rock-salt TiN | DFT (PBE) | formation energy: -1.7 eV atom⁻¹ [observed: formation enthalpy = -80.5 kcal/mol (face-centred cubic)]
W3AlC2 [P63/mmc] | PET-OMAD-S (machine-learned potential) | formation energy: 0.1 eV atom⁻¹
LaNdB8C4 [I4/mmm] | SevenNet-0 (machine-learned potential) (remark: not the ground state; doubtful: it relaxed to a cell whose proportions differ from the given one's by over 8%) | formation energy: -0.2 eV atom⁻¹
LaLuRh6B4 [P6/mmm] | LAK (remark: doubtful: it includes the strain energy of another functional's geometry) | formation energy: -0.7 eV atom⁻¹